Calculated properties

- near-interface N_O in an a-HfO2/a-SiO2 stack, d = 0.7 Å from interface 1 into a-HfO2, first shell 1 Hf / 1 Si: HSE (remark: one site in one model; one charge is only metastable; the glass itself may hold the carrier; not converged with the cell's size; this method missed its lab check) transition level above valence band of amorphous HfO2 (+3/+2) -0.42 eV, transition level below conduction band of amorphous HfO2 (+3/+2) 5.98 eV, transition level above valence band of amorphous SiO2 (+3/+2) 0.40 eV, transition level below conduction band of amorphous SiO2 (+3/+2) 7.07 eV